Calculated properties

r2SCAN+rVV10 run on tetragonal LaBiSe (space group No. 129) finished: wavelength (dip in reflectance) = 490 nm, reflectance (dip in reflectance) = 31 %
DFT-r2SCAN run on tetragonal LaMg₂Al₂ (space group No. 139) finished: wavelength (dip in reflectance) = 490 nm, reflectance (dip in reflectance) = 55 %
DFT-r2SCAN run on HfTi3C2S2 (space group P3m1) finished: wavelength (dip in reflectance) = 420 nm, reflectance (dip in reflectance) = 32 %
DFT-r2SCAN run on orthorhombic Sc₅Pd₆Ag (space group No. 71) finished: wavelength (dip in reflectance) = 440 nm, reflectance (dip in reflectance) = 30 %
DFT-r2SCAN run on MoRhCu (space group Imm2) finished: wavelength (dip in reflectance) = 630 nm, reflectance (dip in reflectance) = 57 %
DFT-r2SCAN run on SrPdAgGe2 (space group I-4m2) finished: wavelength (dip in reflectance) = 500 nm, reflectance (dip in reflectance) = 34 %
DFT-r2SCAN run on LiRh2Be2 (space group P4/mbm) finished: wavelength (dip in reflectance) = 500 nm, reflectance (dip in reflectance) = 45 %
DFT-r2SCAN run on monoclinic PtSc₄Se₂S (space group No. 10) finished: wavelength (dip in reflectance) = 410 nm, reflectance (dip in reflectance) = 21 %
DFT-r2SCAN run on cubic ZrRuPdIn (space group No. 216) finished: wavelength (dip in reflectance) = 410 nm, reflectance (dip in reflectance) = 43 %
DFT-r2SCAN run on hexagonal Ba₅Ga₅As (space group No. 187) finished: wavelength (dip in reflectance) = 430 nm, reflectance (dip in reflectance) = 46 %
r2SCAN+rVV10 run on rhombohedral In₂TaNb₂S₆ (space group No. 155) finished: wavelength (dip in reflectance) = 600 nm, reflectance (dip in reflectance) = 31 %
r2SCAN+rVV10 run on trigonal Ba₂LaS₃ (space group No. 164) finished: wavelength (dip in reflectance) = 540 nm, reflectance (dip in reflectance) = 5 %